amorphous HfO2 with 6.7 OH per nm², full inhibitor layer of trimethoxy(propyl)silane (bound by Si(nPr)(OMe)3 + H* → SiC5H13O2* + CH4O), 1.19 nm² cell, 2.5 molecules per nm² by ωB97M-V//r²SCAN+rVV10 (remark: r2SCAN+rVV10 missed its lab check on layers' densities and losses; one patch of a glass that a learned potential made) → mean reaction energy, ΔE_rxn, per molecule -0.98 eV, reaction energy for returning the most weakly bound molecule to the layer -0.67 eV
a-SiO2 with a surface OH coverage of 4.1 per nm², reaction [C2H3O2]* + Ta(NMe2)5 → NMe2* + [C2H3O2]Ta(NMe2)4 (Ta(NMe2)5 = pentakis(dimethylamido)tantalum) at a full inhibitor layer of acetic acid (bound by AcOH + OH* → C2H3O2* + H2O; 3.4 per nm²), less one molecule per cell,, 1.45 nm² cell, gas at 10 Pa by transition-state theory on optB88-vdW//r²SCAN+rVV10 (remark: not checked against measurements; an unconfirmed saddle; one patch of a glass that a learned potential made; the slab has a lower form; with estimated vibrations) → log10 of the surface reaction rate constant relative to the adsorbed state, k in s⁻¹, T = 250 °C -0.4
SiCl3I/TiSi2(021) adsorption system (C49 phase, Si outermost layer, axes ordered a < c < b) by detailed balance with unit sticking on optB88-vdW//rev-vdW-DF2 (remark: the same calculation in rev-vdW-DF2 missed its lab check on binding energies) → log10 of the thermal desorption rate constant k_des in s⁻¹ at 200 °C 11.5, log10 of the thermal desorption rate constant k_des in s⁻¹ at 300 °C 12.3, log10 of the thermal desorption rate constant k_des in s⁻¹ at 400 °C 12.9
Ni substituting for W at the Σ9 (114)[1-10] symmetric tilt grain boundary in bcc W, one Ni atom per 0.21 nm² of boundary, pulled along its normal at 0 K with the lateral lattice held, 34-site bicrystal 4.5 Å across at its narrowest with boundaries 13 Å apart, strain counted from the clean bicrystal's length, tension positive by DFT (PBEsol) → σ_n at ε = 0% 11.6 GPa, σ_n at ε = 3% 20.7 GPa, σ_n at ε = 6% 27.6 GPa, σ_n at ε = 9% 31.8 GPa
orthorhombic YSi in Cmcm, No. 63, point defect C_Si by RPBE (remark: not checked against measurements) → E_f − E_f,min for C sites, Y-rich limit bounded by zero native defect formation energy 0.00 eV, E_f − E_f,min for C sites, Si-rich limit bounded by zero native defect formation energy 2.44 eV, formation energy relative to the most stable C site, at the midpoint of the chemical potential range 0.83 eV
Mo(110), with half a layer of O in threefold hollows (2×1), O atom (bonded to C and Hf; one of 2 alike) of intact adsorbed Hf(OMe)4, coverage 0.89 per nm² by r²SCAN ΔSCF on r²SCAN+rVV10 geometries (remark: not checked against measurements) → initial-state part of the O 1s shift (relative to O bonded to C and Hf in gaseous Hf(OMe)4, after adding the adsorbate-free surface's work function) 1.09 eV
Hf-doped ZnO (P63mc, 2.08% of Zn sites substituted, 8.8×10²⁰ cm⁻³), periodic array of neutral dopants, at the undoped r2SCAN lattice, no spin-orbit coupling by TASK on r²SCAN geometries (remark: not checked against measurements) → ε_F − ε_c for rigid undoped-host bands at matched electron concentration 1.400 eV, N(E_F) of the undoped host with rigid bands filled to the same electron concentration 2.5e+21 per eV per cm³
amorphous phase of InGaZnO4 (3 K/ps quench), O atom (bonded to 1 In, 1 Ga and 1 Zn at 1.82 to 2.05 Å), defect-free, quenched sample 8 by r²SCAN with semicore states (remark: such values missed their lab check; a learned potential made the glass) → ¹⁷O NMR quadrupolar coupling parameter C_Q 5.62 MHz